Simulation summary

Q: What does DFT-PBE give for VBe12 in I4/mmm?
A: The total magnetic moment per atom is 0.00 Bohr magnetons per atom.

Q: What does r2SCAN+rVV10 give for EuBi$_3$O$_4$Cl$_4$ in Pmm2 (remark: the magnetic order is undecided)?
A: The total magnetic moment per atom is 0.50 Bohr magnetons per atom.

Task: estimate the r2SCAN+U result for LiMnCl$_3$ in P6$_3$22.
Answer: total magnetic moment per atom 0.00 Bohr magnetons per atom

Task: estimate the rev-vdW-DF2 result for LiErS$_2$ in P6$_3$mc (remark: 4f moments left out).
Answer: total magnetic moment per atom 0.00 Bohr magnetons per atom

Q: What does DFT-r2SCAN give for NaLaRuH$_6$ in F$\bar{4}$3m?
A: The total magnetic moment per atom is 0.00 Bohr magnetons per atom.

Task: estimate the DFT-r2SCAN result for K3P in P-3c1.
Answer: total magnetic moment per atom 0.00 Bohr magnetons per atom

Q: What does r2SCAN+rVV10 give for W3Ni3C in Fd-3m?
A: The total magnetic moment per atom is 0.00 Bohr magnetons per atom.

Task: estimate the DFT-r2SCAN result for CsPdMoF$_6$ in Imma.
Answer: total magnetic moment per atom 0.11 Bohr magnetons per atom

Task: estimate the DFT-PBE result for Li$_3$NdSb$_2$ in P$\bar{3}$m1 (remark: 4f moments left out).
Answer: total magnetic moment per atom 0.00 Bohr magnetons per atom

Task: estimate the DFT-HSE06 result for BaAl$_2$Se$_2$S$_2$ in Fddd.
Answer: total magnetic moment per atom 0.00 Bohr magnetons per atom

Task: estimate the DFT-r2SCAN result for Ac$_2$AgAl in Fm$\bar{3}$m.
Answer: total magnetic moment per atom 0.00 Bohr magnetons per atom

Q: What does DFT-r2SCAN give for Sr$_3$(SO$_4$)$_2$(TeO$_3$) in P1?
A: The total magnetic moment per atom is 0.00 Bohr magnetons per atom.